Task: estimate the PBE result for Ni<sub>2</sub>Fe<sub>3</sub> in P4/mmm, #123 (+2% isotropic strain within the (001) plane).
Answer: electronic density of states near the Fermi level (within about 0.2 eV) 0.650 states/eV per atom, spin polarization P close to the Fermi level -45.27 % and maximum local spin moment 2.611 μB
Measurements on unstrained Fe0.6Ni0.4 (alloy, Fm-3m) find an ordered moment of 2.44 μB (polycrystal, for Fe, 298 K, disordered, neutron scattering).

Task: estimate the revPBE result for RuCo3Si4 in R3 (-0.5% uniaxial strain along [1-100]).
Answer: electronic density of states near the Fermi level (within about 0.2 eV) 0.562 states/eV per atom, spin polarization P close to the Fermi level -45.99 % and maximum local spin moment 0.277 μB

Task: estimate the PBEsol result for Ag in Fm-3m, #225 (uniaxially strained by -1% along [001]).
Answer: electronic density of states near the Fermi level (within about 0.2 eV) 0.263 states/eV per atom, Fermi velocity averaged over the Fermi surface 14.22 10⁵ m/s, total energy per atom referenced to zero strain -0.070 meV/atom and σ<sub>uniaxial</sub> (tensile > 0) -0.256 GPa

Task: estimate the PBEsol result for PbSb in Fm-3m (on the lattice of PbBi) (remark: doubtful: the k-mesh, or the interpolation on it, may be too coarse).
Answer: electronic density of states near the Fermi level (within about 0.2 eV) 0.841 states/eV per atom and Fermi velocity averaged over the Fermi surface 10.58 10⁵ m/s

Task: estimate the PBE result for SnAgNi<sub>2</sub> in Fm-3m, #225 (in the Ni<sub>2</sub>MnSn lattice).
Answer: electronic density of states near the Fermi level (within about 0.2 eV) 0.530 states/eV per atom, Fermi velocity averaged over the Fermi surface 6.546 10⁵ m/s, maximum local spin moment 0.000 μB, intraband plasma frequency ω<sub>p</sub> (isotropic average) 6.759 eV and directionally averaged resistivity–mean free path product 7.377 10⁻¹⁶ Ω m²

Q: What does PBE give for Nb<sub>3</sub>HfN<sub>4</sub> in R-3m, #166?
A: The electronic density of states near the Fermi level (within about 0.2 eV) is 0.398 states/eV per atom.

Q: What does PBE give for BC8 Ge?
A: The electronic density of states near the Fermi level (within about 0.2 eV) is 0.197 states/eV per atom, the Hill-averaged shear modulus G<sub>H</sub> is 37.37 GPa, the aggregate Young's modulus Y (VRH) is 92.34 GPa and the energy difference ΔE with respect to the P63/mmc phase is 125.4 meV/atom.
When Ge (Fd-3m) is measured, the Young's modulus is 132 GPa. When Ge (diamond cubic, Fd-3m) is measured, the shear modulus is 52 GPa (300 K, square root of c44(c11-c12)/2 from single-crystal constants).

Q: What does r2SCAN give for Sn<sub>2</sub>Cu<sub>2</sub>La in P4/nmm, #129 (uniaxially strained by +1.5% along [001]) (remark: doubtful: the k-mesh, or the interpolation on it, may be too coarse)?
A: The electronic density of states near the Fermi level (within about 0.2 eV) is 0.322 states/eV per atom.